Simulation summary

Calculations on CoLaSi3 (space group I4mm) with linear response in PBEsol yield an electron-phonon coupling constant λ of 0.36.